Computed values

| Formula | Symmetry | System | Theory | Remark | Result |
|---|---|---|---|---|---|
| α-NiMoO4 | C2/m | Zr substituting for Mo (site 2 of 2), 1 in 4 | r2SCAN+rVV10 | - | total spin moment per cell 6 μB; largest local spin magnetic moment μ_spin 1.644 μB |
| ReW3MoS9Te | Cm, #8 | - | HSE06+D3(BJ) | - | V/N 17.5 A^3/atom |
| Sn3Ag5Au3Pd | P3m1, #156 | - | GAM | - | electronic density of states near the Fermi level (within about 0.4 eV) 0.335 states/eV per atom |
| Ti3Te5 | P-1, #2 | neutral V_{Ti} (site 4 of 4), 32 atoms per supercell | LDA | - | electronic density of states near the Fermi level (within about 0.4 eV) 0.690 states/eV per atom |
| La4YGa5 | P4/mmm | (101) surface, 3.6 Å film | HSE06 | doubtful: it includes the strain energy of another functional's geometry | surface energy γ 1.11 J/m² |
| RuNbGe | P-6m2, #187 | - | PET-MAD-S 1.6 (machine-learned potential) | - | lowest zone-centre optic mode frequency (negative when imaginary) 77.60 1/cm |
| (10-10)-oriented AlCo3Nb2 surface | P6_3/mmc, #194 | 12.6 Å thick film | MACE-MPA-0 (machine-learned potential) | - | surface energy γ 2.49 J/m² |
| (010)-oriented InPd2Sb surface | P2_1/c, #14 | 9.4 Å thick film | SevenNet-l3i5 (machine-learned potential) | - | surface energy γ 0.66 J/m² |
| ordered Cd0.5Zn0.125Hg0.375Se0.5Te0.5 | Cm, #8 | - | PBEsol | - | V/N 30.6 A^3/atom |
| AlAu2Pd2 | I4/mmm, #139 | - | PBEsol | - | electronic density of states near the Fermi level (within about 0.4 eV) 0.311 states/eV per atom |
| (010)-oriented GdSi surface | Pnma, #62 | 5.8 Å thick film | HISS | doubtful: it includes the strain energy of another functional's geometry | surface energy γ 1.16 J/m² |
| BeP2 | P41212 | (001) surface, 8.5 Å film | HSEsol | doubtful: it includes the strain energy of another functional's geometry | surface energy γ 0.89 J/m² |